## Mg2TeSe in P3m1
r²SCAN+rVV10 results
remark: without LO-TO splitting
highest-frequency Γ mode without LO–TO splitting: 299 1/cm

## MoO(PO4) in Cc
r²SCAN+U results
remark: without LO-TO splitting
highest-frequency Γ mode without LO–TO splitting: 1144 1/cm

## Ca2MgO3 in Immm
DFT-r2SCAN results
remark: has imaginary modes; without LO-TO splitting
highest-frequency Γ mode without LO–TO splitting: 480 1/cm

## Ba2CdReO6 in Fm-3m
DFT-r2SCAN results
remark: has imaginary modes; without LO-TO splitting
highest-frequency Γ mode without LO–TO splitting: 818 1/cm

## InAlO3 in Pnma
DFT-r2SCAN results
remark: without LO-TO splitting
highest-frequency Γ mode without LO–TO splitting: 705 1/cm

## NaSrBO3 in P21/c
DFT-r2SCAN results
remark: without LO-TO splitting
highest-frequency Γ mode without LO–TO splitting: 1338 1/cm

## Na3AsS3 in P213
DFT-r2SCAN results
remark: without LO-TO splitting
highest-frequency Γ mode without LO–TO splitting: 374 1/cm

## BaGaSbS4 in P2_1/m
r²SCAN+rVV10 results
remark: without LO-TO splitting
highest-frequency Γ mode without LO–TO splitting: 400 1/cm

## Ag2SiSe3 in Cc
r²SCAN+rVV10 results
remark: without LO-TO splitting
highest-frequency Γ mode without LO–TO splitting: 460 1/cm

## SrGe2F6 in C2/m
r²SCAN+rVV10 results
remark: without LO-TO splitting
highest-frequency Γ mode without LO–TO splitting: 547 1/cm

## BaLa2In2O7 in P42/mnm
DFT-r2SCAN results
remark: without LO-TO splitting
highest-frequency Γ mode without LO–TO splitting: 673 1/cm

## NH4FeBr3 in P1
r²SCAN+U+rVV10 results
remark: without LO-TO splitting
highest-frequency Γ mode without LO–TO splitting: 3444 1/cm